Calculated properties

Ge₂MoSi₂W (space group #38), +2% biaxial strain in the (001) plane | DFT-r2SCAN | longest distance from Ge to its first shell of neighbours: 2.730 Å | strain normal to the (001) plane: -0.705 %
Ge₂N₄Si (space group #9), +1.2% biaxial strain in the (001) plane | DFT-PBEsol | longest distance from Ge to its first shell of neighbours: 1.883 Å | strain normal to the (001) plane: -0.744 %
germanium disulphide (space group #72) | r2SCAN+D3(BJ) | longest distance from Ge to its first shell of neighbours: 2.227 Å
Ge₃N₈Si₃ (space group #6), +0.75% biaxial strain in the (100) plane | DFT-PBEsol | longest distance from Ge to its first shell of neighbours: 1.875 Å | strain normal to the (100) plane: -0.595 %
Ge₂NiPt₃Si₂ (space group #6), +0.8% biaxial strain in the (010) plane | DFT-PBE | longest distance from Ge to its first shell of neighbours: 2.870 Å | strain normal to the (010) plane: -0.967 %
GeN₄O₂Si₂Ti (space group #1), +1% uniaxial strain along [010] | DFT-PBE | longest distance from Ge to its first shell of neighbours: 1.860 Å | mean transverse strain: -0.296 %
GeMoSi (space group #63) | DFT-PBE | longest distance from Ge to its first shell of neighbours: 2.752 Å
SiGe7 (space group Amm2) | DFT-PBE | longest distance from Ge to its first shell of neighbours: 2.502 Å
Ge₂Lu (space group #65), +2% biaxial strain in the (100) plane | DFT-r2SCAN | longest distance from Ge to its first shell of neighbours: 3.021 Å | strain normal to the (100) plane: -1.274 %
GeO₈SiTi₂ (space group #44), -1% biaxial strain in the (001) plane | DFT-r2SCAN | longest distance from Ge to its first shell of neighbours: 1.920 Å | strain normal to the (001) plane: 0.681 %
hafnium germanate (space group #65), -0.8% biaxial strain in the (010) plane | DFT-PBEsol | longest distance from Ge to its first shell of neighbours: 1.947 Å | strain normal to the (010) plane: 0.156 %
Ge₃Ni₂Pd₂Si (space group #6), +2.4% biaxial strain in the (001) plane | DFT-PBE | longest distance from Ge to its first shell of neighbours: 2.858 Å | strain normal to the (001) plane: -2.788 %
GeO₆Si₂ (space group #5), +2% uniaxial strain along [001] | DFT-PBEsol | longest distance from Ge to its first shell of neighbours: 1.746 Å | mean transverse strain: -0.379 %
GeO₂Pb (space group #8), at 4 GPa | rev-vdW-DF2 | longest distance from Ge to its first shell of neighbours: 1.978 Å | change in volume: -10.14 %
C₄Ge₃Si₇ (space group #44), +3% biaxial strain in the (001) plane | DFT-PBEsol | longest distance from Ge to its first shell of neighbours: 2.357 Å | strain normal to the (001) plane: -2.386 %
GeO₈Si₃ (space group #65), +0.5% biaxial strain in the (001) plane | DFT-PBEsol | longest distance from Ge to its first shell of neighbours: 1.908 Å | strain normal to the (001) plane: -0.274 %
Si2CGe (space group Cm), +1.2% uniaxial strain along [100] | DFT-PBEsol | longest distance from Ge to its first shell of neighbours: 2.448 Å | mean transverse strain: -0.431 %
magnesium metagermanate (space group #12), +3% biaxial strain in the (001) plane | DFT-PBEsol | longest distance from Ge to its first shell of neighbours: 1.749 Å | strain normal to the (001) plane: -2.732 %
Ge₅Si₄Sn (space group #8), +2.4% biaxial strain in the (010) plane | DFT-PBE | longest distance from Ge to its first shell of neighbours: 2.703 Å | strain normal to the (010) plane: -1.004 %
GeO₄Sn (space group #65), +1% uniaxial strain along [100] | DFT-PBE | longest distance from Ge to its first shell of neighbours: 1.958 Å | mean transverse strain: -0.157 %
CGe₃Si₄ (space group #38), +3% uniaxial strain along [100] | DFT-PBEsol | longest distance from Ge to its first shell of neighbours: 2.442 Å
GeIrNb (space group #62), -0.75% biaxial strain in the (001) plane | DFT-PBE | longest distance from Ge to its first shell of neighbours: 2.812 Å | strain normal to the (001) plane: 0.624 %
C₅Ge₂Si₅ (space group #8), at 1.5 GPa | DFT-PBE | longest distance from Ge to its first shell of neighbours: 2.306 Å | change in volume: -1.138 %
Ge₅Si₃ (space group #8), -1.5% biaxial strain in the (001) plane | DFT-PBE | longest distance from Ge to its first shell of neighbours: 2.480 Å | strain normal to the (001) plane: 0.789 %